First-principles data

crystal, case, theory, remark, "surface stress fxx (x along the 5.25 Å cell edge, tensile > 0) [N/m]", surface stress component perpendicular to the 5.25 Å axis (positive in tension) [N/m], magnitude of the surface stress fxy (x along the 5.25 Å cell edge) [N/m]
isolated slab with 8 metal-atom layers built from bulk P21/c HfO₂ in the (110) orientation, "1-by-2 cell, both faces clean", r2SCAN+rVV10, not checked against measurements, -2.44, 1.69, 0.24